MgTiIrAl [F-43m, no. 216] (biaxially strained by +1.6% in the (001) plane) was studied in r2SCAN, where its density equals 7.962 g/cc, its avg. NN distance r_NN equals 2.703 Å, its shortest Al–X distance (X in the first shell) equals 2.703 Å, its longest Al–X distance (X = first-shell neighbor) equals 2.703 Å and its strain perpendicular to the (001) plane equals -1.854 %.
HfTeF2 [R3m, no. 160] was studied in HSE06, where its lowest zone-center optical phonon frequency (negative if imaginary) equals 126.5 cm^-1.